## product complex of the gas-phase ligand exchange Sb(N(CH3)2)3 + Si2H6 → SbH(N(CH3)2)2 + CH3N(CH3)SiH2SiH3, spin singlet
ωB97X-D3(BJ) results
Sb–N separation for the bond that undergoes scission in the reaction: 2.85 Å
MBO of the Sb–N bond that breaks in the reaction: 0.10
Si–H separation for the bond that undergoes scission in the reaction: 3.42 Å
MBO of the Si–H bond that breaks in the reaction: 0.00
Sb-H bond distance (bond that forms during the reaction): 1.70 Å
antimony-hydrogen bond order from Mayer analysis for the bond that the reaction forms: 0.95